When Cu$_2$Au$_3$Sn (P1, triclinic) is calculated with PET-OMAD-S (machine-learned potential) (remark: doubtful: the cell and its end members may not have kept one structure), the mixing energy relative to Au$_5$Sn and Cu$_5$Sn in the R32 structure is -7.143 meV/atom.